First-principles data

According to r2SCANh, Hf2ScRbO6 in Amm2 has a calculated smallest direct gap of 5.143 eV. According to vdW-DF-cx, an isolated sheet of CdSnS2 (same cell size and shape as SnCdSe2) has a calculated smallest direct gap of 1.811 eV. According to HSE06@PBE, cadmium hafnate in Cm has a calculated smallest direct gap of 3.879 eV. At the HSE06 level, Li3Cu5O4 in C2 shows a calculated smallest direct gap of 2.779 eV.